DFT results

When SiH4 adsorbed on α-quartz SiO2(10-10) with 7.6 vicinal silanols per nm² (molecularly adsorbed at 0.76 per nm²) is calculated with HSE06-D3//r²SCAN+rVV10 (remark: the same calculation in r2SCAN+rVV10 missed its lab check), the adsorption energy (negative if bound) is -0.24 eV.